Calculated properties

With r2SCAN + T-matrix and Boltzmann transport, we obtain for W on Si's site in 3C-SiC (space group F-43m) (charge +2, no free-carrier scattering) (remark: this method missed its lab check on dopants that give free carriers; the defect's scattering is probably a little low) a phononic thermal conductivity at room temperature with 1 × 10¹⁷ defects per cubic centimeter of 498 W/(m K), a κ_lat(300 K) at a defect concentration of 1×10¹⁸ cm⁻³ of 459 W/(m K), a κL at room temperature with 1 × 10¹⁹ defects/cm³ of 346 W/(m K) and a lattice thermal conductivity at room temperature for a defect concentration of 1 × 10²⁰ cm⁻³ of 157 W/(m K).